| crystal | symmetry | case | functional | remark | formation enthalpy [eV/atom] |
|---|---|---|---|---|---|
| MnFe6Pt2Pd | #99 | - | PET-OMat-S (machine-learned potential) | - | -0.06 |
| Tl4HfSnF12 | #164 | - | r2SCAN+rVV10 | - | -2.84 |
| WNb2ReS8 | Pmm2 | - | r2SCAN+rVV10 | doubtful: it includes the strain energy of another functional's geometry | -1.07 |
| Li2PbMgAsPO8 | P3 | - | MACE-MPA-0 (machine-learned potential) | - | -2.18 |
| ZrMoS4 | P-6m2 | - | revTPSS | doubtful: it includes the strain energy of another functional's geometry | -1.05 |
| BaCuNiAs2 | #119 | - | MACE-MPA-0 (machine-learned potential) | - | -0.56 |
| ordered Zr0.5Ti0.5Si | #47 | - | r²SCAN | - | -0.51 |
| YAlN2 | #123 | - | GGA-PBEsol | - | -1.17 |
| HfZr2N3 | #12 | C2/m order with 50% unlike pairs | GGA-PBEsol | - | -1.98 |
| Sr2HfRuO6 | #87 | - | GGA-PBE | - | -2.61 |
| TiSiO4 | #216 | - | GGA-PBE | doubtful | -2.90 |
| HfSiC2 | #156 | - | optB88-vdW | doubtful: it includes the strain energy of another functional's geometry | -0.24 |